Computed values

Formula; System; Functional; Remark; Transition-state energy (relative to the separated reactants) [eV]
fluorinated (111) surface of cubic bixbyite In2O3, 3.4 F atoms/nm²; ligand transfer F* + Ga(NMe2)3 → NMe2* + GaF(NMe2)2, which hands NMe2 to a top In atom (originally bonded to 3 O and 3 F), surface unit cell of 1.78 nm²; HSE06-D3(BJ)//r²SCAN+rVV10; "r2SCAN+rVV10 missed its lab check on barriers; a higher saddle may lie on the way"; -0.79